r2SCAN+rVV10 run on Mo₃Se₄Te₄W [P3m1] finished: lattice constant a = 3.415 Å, lattice constant c = 27.37 Å, density = 7.799 g/cm³, mean distance to the nearest neighbour = 2.627 Å
r2SCAN run on Ag₂CaSe₂ [P3̄m1] finished: formation energy = -1.00 eV/atom
PET-OMat-S (machine-learned potential) run on MoSi₈TiW₂ [Pmmm] finished: shear modulus (Hill average) = 145.5 GPa, Young's modulus (Hill average) = 346.8 GPa, Poisson's ratio (Hill average) = 0.192, longitudinal speed of sound in a polycrystal = 7.176 km/s, transverse speed of sound in a polycrystal = 4.432 km/s, elastic Debye temperature = 607.5 K
r2SCAN run on MgO₄Zn₃ [R3̄m], at 8 GPa finished: mean lattice thermal conductivity at 300 K = 10.26 W/(m K), lattice thermal conductivity across the c axis at 300 K = 11.23 W/(m K), lattice thermal conductivity along the c axis at 300 K = 8.338 W/(m K), mean lattice thermal conductivity at 300 K with a single isotope of each element = 10.50 W/(m K)